Simulation summary

Calculations on TlInBr2 [R-3m] with r²SCAN yield an E_f of -0.84 eV per atom. With r²SCAN, we obtain for Lu5Pt2In4 [Pbam] an E_f of -0.90 eV per atom. With r²SCAN+rVV10, we obtain for Pb2BiSbO6 [R3] an E_f of -1.41 eV per atom. With GGA-PBE, we obtain for LiTa2W2B5 [Cmcm] an E_f of -0.46 eV per atom. With r²SCAN, we obtain for rhombohedral Bi1 I2 Li1 Po1 [R3m] an E_f of -0.76 eV per atom. Calculations on orthorhombic Cd1 Cs1 H3 [Pnma] with r²SCAN yield an E_f of -0.15 eV per atom. With GGA-PBE, we obtain for orthorhombic K2 Mg1 Se4 Ti1 [Fddd] an E_f of -1.24 eV per atom. With r²SCAN, we obtain for orthorhombic Cs1 Ni1 Se3 Ta1 [Cmcm] (NSP calculation) an E_f of -0.92 eV per atom. With r²SCAN, we obtain for rhombohedral Bi1 Mn3 Te2 [R-3m] an E_f of -0.34 eV per atom. Calculations on monoclinic Cd5 Cs1 Li1 O6 [Cm] with r²SCAN yield an E_f of -1.27 eV per atom. Calculations on monoclinic Cs1 K1 Lu2 O4 [P2/m] with r²SCAN+rVV10 yield an E_f of -2.99 eV per atom. With r²SCAN, we obtain for tetragonal Eu1 Ga2 H8 [I4/m] an E_f of -0.15 eV per atom.